Computed values

| compound | space group | functional | dE_g/dT near 300 K (fixed lattice, r2SCAN phonons) [meV/K] |
|---|---|---|---|
| Au2SrO4 | I4_1/a | DFT-r2SCAN | -0.601 |
| Sr2CaMoO6 | P21/c | DFT-r2SCAN | -0.769 |